When Cr2O7Zn2 in C2/c, #15 is calculated with r2SCAN+U, the C46 is 2.7 GPa.

We ran r2SCAN meta-GGA on ScZn6Zr in Amm2, #38 and found that its C11 is 198 GPa, its C12 is 59.0 GPa, its C13 is 62.3 GPa, its C22 is 128 GPa, its C23 is 104 GPa and its C33 is 127 GPa.

When InPd8Te2 in C2/m, #12 is calculated with r2SCAN meta-GGA, the C11 is 114 GPa, the C12 is 93.8 GPa, the C13 is 89.4 GPa, the C22 is 162 GPa, the C23 is 129 GPa and the C33 is 218 GPa.

When Zr8Rh3Ag in P4/mmm is calculated with r2SCAN meta-GGA, the C11 is 199 GPa, the C12 is 104 GPa, the C13 is 101 GPa, the C33 is 169 GPa, the C44 is 62.1 GPa and the C66 is 48.6 GPa.

When LaScZn4 in P6/mmm is calculated with r2SCAN meta-GGA, the C11 is 161 GPa, the C12 is 44.0 GPa, the C13 is 33.3 GPa, the C33 is 131 GPa and the C44 is 32.0 GPa.

We ran r2SCAN meta-GGA on Pd2TaTi in P4/mmm, #123 and found that its C11 is 340 GPa, its C12 is 94.6 GPa, its C13 is 140 GPa, its C33 is 308 GPa, its C44 is 98.9 GPa and its C66 is 23.6 GPa.

We ran r2SCAN meta-GGA on B4IrRu4Y2 in Fmmm, #69 and found that its C11 is 332 GPa, its C12 is 154 GPa, its C13 is 104 GPa, its C22 is 308 GPa, its C23 is 162 GPa and its C33 is 358 GPa.

When AgCa4Cu3 in Pmm2, #25 is calculated with r2SCAN meta-GGA, the C11 is 53.8 GPa, the C12 is 31.7 GPa, the C13 is 28.5 GPa, the C22 is 66.9 GPa, the C23 is 30.7 GPa and the C33 is 57.7 GPa.